First-principles data

We ran r2SCAN on Ag3Ni12Co (space group P4/mmm) and found that its volume is 11.8 Å3/atom.

We ran vdW-DF3-opt1 on 1T-titanium(IV) selenide (space group P-3m1) (+1.5% [1-100] uniaxial strain) and found that its N(E) within ~0.2 eV of EF is 0.312 states/eV per atom and its avg. Fermi velocity vF is 3.297 10⁵ m/s.

We ran rVV10 on C6H18Cr2N12 (space group R-3) (-1.6% [1-100] uniaxial strain) and found that its maximum site-projected spin moment is 2.662 μ_B, its energy relative to the unstrained structure is 0.165 meV per atom and its uniaxial tensile stress (negative in compression) is -0.346 GPa.

We ran rSCAN on CuLi2SbS4 (space group Pc) (remark: doubtful: it includes the strain energy of another functional's geometry) and found that its E_f is -0.78 eV atom⁻¹.